compound; space group; functional; net spin moment [Bohr magnetons per atom]
Ca5Ge2As2; Cmce; r2SCAN+rVV10; 0.00